DFT results

| Crystal | Case | Functional | Remark | log10 of the net turnover frequency in s⁻¹ at 150 °C, neglecting competing reactions | log10 of the net turnover frequency in s⁻¹ at 250 °C, neglecting competing reactions | log10 of the net turnover frequency in s⁻¹ at 350 °C, neglecting competing reactions |
|---|---|---|---|---|---|---|
| bare W(110) | reaction Mo(CO)6 → Mo(CO)5* + CO* at a full inhibitor layer of benzotriazole (bound by benzotriazole → C6H5N3*; 2.0 per nm²), 1.48 nm² cell, gas at 10 Pa | transition-state theory on rev-vdW-DF2//r²SCAN+rVV10 | not checked against measurements; from a constrained structure, not a true saddle; the product can fall back, so it assumes a further step that takes 1 s; with estimated vibrations | 3.9 | 0.4 | -2.1 |